Simulation summary

formula & case & functional & remark & result \\
\hline
monolayer GaSe on a polar monolayer of α-In2Se3-type In2Te3 & 2×2 on √3×√3 cells, rotated by 30°, the polar layer strained to fit, the polar layer's dipole towards GaSe, which lies on its fourfold side & r2SCAN+rVV10 & not checked against measurements & conduction band offset of GaSe relative to the polar layer 0.349 eV; GaSe CBM referenced to the vacuum level on the polar-layer side -4.510 eV \\
single PtS$_2$ sheet on a polar monolayer Ga$_2$Te$_3$ substrate of the α-In$_2$Se$_3$ structure type & 30°-twisted 2×2-on-√3×√3 heterostructure, misfit strain in the polar layer, its octahedral side in contact, its dipole directed away from PtS$_2$ & optB86b-vdW & not checked against measurements; rough, as the gap is nearly or fully closed & conduction band offset of PtS$_2$ relative to the polar layer 0.575 eV; PtS$_2$ CBM referenced to the vacuum level on the polar-layer side -3.785 eV \\